{"compound": "BiSbTe₃", "space_group": "P2/m", "system": "Zn replacing Bi, an ordered alloy", "method": "DD-RSH-CAM", "distance from the Zn atom to its nearest neighbour, Te (charge -1) [Å]": 2.64, "displacement of the Zn atom from the lattice site (charge -1) [Å]": 1.00}